Computed values

| crystal | space group | case | method | remark | result |
|---|---|---|---|---|---|
| UCuAs2 | P4/nmm | +1.5% biaxial strain in the (001) plane, other dimensions held | HSE06 | - | mean density of states in a window of roughly ±0.2 eV centred on EF 0.268 states/eV per atom; spin polarisation near the Fermi level 37.26 % |
| 1T-HfSe2 | P-3m1 | +3% uniaxial strain along [0001] | optB88-vdW | - | harmonic average of the effective mass of holes over crystal directions 0.258 m0; strain energy 2.772 meV atom⁻¹; applied uniaxial stress (σ > 0 for tension) 1.051 GPa |
| IrSbTe | Pmn2_1 | - | MACE-MPA-0 (machine-learned potential) | - | bulk modulus B 123 GPa |
| Sr2Mn4SnSi3 | Amm2 | - | PET-OMat-S (machine-learned potential) | without LO-TO splitting | highest phonon wavenumber at q = 0 (without LO–TO splitting) 347 cm^-1 |